Simulation summary

r²SCAN-D4/SMD//B3LYP-D4 run on Si–Si oxidation by HO2⁻(aq) in silicon modeled as the SiH(SiH3)F-SiH3 cluster, 3 additional explicit waters, etchant concentration 1 mol L⁻¹, via a stepwise oxidation mechanism, not the lowest route located (remark: this method missed its lab check; rough, as a constrained structure stands in for a saddle) finished: Gibbs energy barrier at 25 °C (largest rise from the reactants or any minimum reached first) = 42.8 kJ/mol
PBE0-D3(BJ)/SMD//B3LYP-D4 run on Si-O bond breaking by acid hydrolysis (H3O⁺, aqueous) in the Si(OH)3-OSi(OH)3 cluster model of SiO2, 3 additional explicit water molecules, 1 M etchant, associative pathway, not the lowest path found (remark: this method missed its lab check; probably too high, as the hydronium must stay beside the bond) finished: Gibbs energy barrier at 25 °C (largest rise from the reactants or any minimum reached first) = 90.4 kJ/mol
ωB97M-V/SMD//B3LYP-D4 run on aqueous etch step in which F⁻ breaks the Ge-O bond of GeH3-OH, 3 additional explicit H₂O, etchant at 1 mol L⁻¹, associative reaction path (remark: this method missed its lab check; rough, as its top isn't a saddle) finished: Gibbs energy barrier at 25 °C (largest rise from the reactants or any minimum reached first) = 85.1 kJ/mol, log10 of the Eyring rate per bond in s⁻¹ (25 °C, 1 mol/L of etchant) = -2.1, log10 of the second-order Eyring rate constant per bond in L mol⁻¹ s⁻¹ (25 °C, dilute limit) = -2.1
PBE0-D3(BJ)/SMD//B3LYP-D4 run on Nb-N bond-breaking reaction in wet etching of an oxidized niobium nitride surface (modeled as the cluster NbO(OH)2-NHNbO(OH)2) by aqueous H3PO4, 3 additional explicit water molecules, 1 M etchant, alternative to the lowest pathway found, incoming group binds to the metal first (remark: this method missed its lab check; the metal has fewer neighbors than in many solids, so may react far more easily than its film; the metal may hold too few waters; ωB97M-V's barriers on metals are below measured ones; forms with a further bridge, which can be much lower, were left out) finished: Gibbs energy barrier at 25 °C (largest rise from the reactants or any minimum reached first) = 34.9 kJ/mol
ωB97M-V/C-PCM//B3LYP-D4 run on rupture of the Si–O bond of SiF3-OSi(NH2)3 (a model cluster for silicon oxynitride) by a water molecule with the aid of H3PO4 in aqueous solution, 3 additional explicit water molecules, 1 M etchant, associative pathway, not the lowest path found (remark: this method missed its lab check; rough, as a constrained structure stands in for a saddle) finished: Gibbs energy barrier at 25 °C (largest rise from the reactants or any minimum reached first) = 43.7 kJ/mol
ωB97M-V/SMD//B3LYP-D4 run on attack by H3PO4(aq) on the SiON model cluster Si(NH2)3-OSiH3 with rupture of the Si–O bond, 3 additional explicit H₂O, etchant at 1 mol L⁻¹, associative reaction path (remark: this method missed its lab check; probably overstates the barrier, as another protonated group would leave first) finished: Gibbs energy barrier at 25 °C (largest rise from the reactants or any minimum reached first, even off the path) = 115.6 kJ/mol, log10 of the Eyring rate per bond in s⁻¹ (25 °C, 1 mol/L of etchant) = -7.5, log10 of the second-order Eyring rate constant per bond in L mol⁻¹ s⁻¹ (25 °C, dilute limit) = 8.7
r²SCAN-D4/SMD//B3LYP-D4 run on reaction of the HF2⁻ ion with GeH(SiH3)F-H (a cluster model of SiGe) in water that breaks the Ge-H bond, 3 additional explicit H₂O, etchant at 1 mol L⁻¹, associative reaction path (remark: this method missed its lab check; ωB97M-V's barriers for Ge and SiGe are far above those from measured etch rates) finished: Gibbs energy barrier at 25 °C (largest rise from the reactants or any minimum reached first) = 99.0 kJ/mol, log10 of the Eyring rate per bond in s⁻¹ (25 °C, 1 mol/L of etchant) = -4.5
ωB97M-V/SMD//B3LYP-D4 run on aqueous cleavage of the Si-Si bond of SiH(NH2)2-SiH3 (a cluster model of silicon-rich nitride) by HF2⁻, 3 additional explicit H₂O, etchant at 1 mol L⁻¹, associative reaction path (remark: this method missed its lab check; probably overstates the barrier, as another protonated group would leave first) finished: Gibbs energy barrier at 25 °C (largest rise from the reactants or any minimum reached first) = 55.8 kJ/mol, log10 of the Eyring rate per bond in s⁻¹ (25 °C, 1 mol/L of etchant) = 3.0
ωB97M-V/C-PCM//B3LYP-D4 run on the aqueous cleavage of the Si-Si bond of Si(AsH2)(SiH3)(OH)-SiH3 (a cluster model of silicon with arsenic) by water, 3 further explicit waters, in pure water, direct path with no adduct (remark: this method missed its lab check) finished: Gibbs energy barrier at 25 °C (largest rise from the reactants or any minimum reached first) = 119.9 kJ/mol, log10 of the Eyring rate per bond in s⁻¹ (25 °C, in pure water) = -8.2
ωB97M-V/SMD//B3LYP-D4 run on wet-etch step in which aqueous HF2⁻ and NH4⁺ together break the Zr-O bond of the ZrO2 model Zr(OH)3-OZr(OH)3, reactants plus 3 explicit H2O, preformed etchant complex conc. 1 M, incoming group attaches to the metal first (remark: this method missed its lab check; rough, as its top isn't a saddle; the metal has fewer neighbors than in many solids, so may react far more easily than its film; the metal may hold too few waters; ωB97M-V's barriers on metals are below measured ones; forms with a further bridge, which can be much lower, were left out) finished: Gibbs energy barrier at 25 °C (largest rise from the reactants or any minimum reached first) = 53.6 kJ/mol, log10 of the Eyring rate per bond in s⁻¹ (25 °C, 1 mol/L of preassociated etchant) = 3.4
ωB97M-V/C-PCM//B3LYP-D4 run on hydrolytic Si–N scission by liquid H2O in a Si(OH)3-NHSi(OH)3 cluster representing silicon nitride, +3 explicit H2O, pure H2O, associative, not the lowest path found (remark: this method missed its lab check; ωB97M-V's Si-N barriers are far below those from measured etch rates) finished: Gibbs energy barrier at 25 °C (largest rise from the reactants or any minimum reached first) = 88.0 kJ/mol
ωB97M-V/C-PCM//B3LYP-D4 run on wet-etch step in which aqueous HF2⁻ and NH4⁺ together break the Al-N bond of the AlN model Al(OH)2(H2O)-NHAl(OH)2(H2O), reactants plus 3 explicit H2O, preformed etchant complex conc. 1 M, incoming group attaches to the metal first (remark: this method missed its lab check; the metal has fewer neighbors than in many solids, so may react far more easily than its film; the metal may hold too few waters; ωB97M-V's barriers on metals are below measured ones; forms with a further bridge, which can be much lower, were left out) finished: Gibbs energy barrier at 25 °C (largest rise from the reactants or any minimum reached first) = 32.8 kJ/mol, log10 of the Eyring rate per bond in s⁻¹ (25 °C, 1 mol/L of preassociated etchant) = 7.1
DLPNO-CCSD(T)/CBS//B3LYP-D4 plus ωB97M-V/SMD solvation run on rupture of the silicon–silicon bond in a Si(SiH3)F2-SiH3 cluster representing silicon by HF together with H3O⁺ in aqueous medium, extra explicit H2O: 3, etchant: 1 mol/L, preassociated, mechanism: associative (remark: this method missed its lab check) finished: Gibbs energy barrier at 25 °C (largest rise from the reactants or any minimum reached first) = 119.3 kJ/mol, log10 of the Eyring rate per bond in s⁻¹ (25 °C, 1 mol/L of preassociated etchant) = -8.1
ωB97M-V/C-PCM//B3LYP-D4 run on the aqueous cleavage of the Si-O bond of Si(OSi(OH)3)2(OH)-OSi(OH)3 (a cluster model of SiO2) by acid hydrolysis with H3O⁺, 3 further explicit waters, etchant at 1 mol/L, associative path (remark: this method missed its lab check; probably too high, as the hydronium must stay beside the bond) finished: Gibbs energy barrier at 25 °C (largest rise from the reactants or any minimum reached first) = 99.5 kJ/mol, log10 of the Eyring rate per bond in s⁻¹ (25 °C, 1 mol/L of etchant) = -4.6
PBE0-D3(BJ)/SMD//B3LYP-D4 run on aqueous GeH2(SiH3)-OH + H2O2 reaction (Ge–O cleaved, etchant O–O bond preserved, SiGe cluster model), 3 additional explicit H₂O, etchant at 1 mol L⁻¹, associative reaction path (remark: this method missed its lab check) finished: Gibbs energy barrier at 25 °C (largest rise from the reactants or any minimum reached first) = 85.0 kJ/mol, log10 of the Eyring rate per bond in s⁻¹ (25 °C, 1 mol/L of etchant) = -2.1
r²SCAN-D4/SMD//B3LYP-D4 run on the aqueous cleavage of the Si-O bond of Si(OH)2F-OSiH3 (a cluster model of SiO2) by water (helped by ethylenediamine), 3 further explicit waters, etchant at 1 mol/L, an alternative to the lowest path found, associative path (remark: this method missed its lab check) finished: Gibbs energy barrier at 25 °C (largest rise from the reactants or any minimum reached first) = 47.6 kJ/mol